{"formula": "BrF2HgRb", "sg": "P2_1/m, No. 11", "xc": "HSE06", "calculated minimum vertical band gap [eV]": 3.869}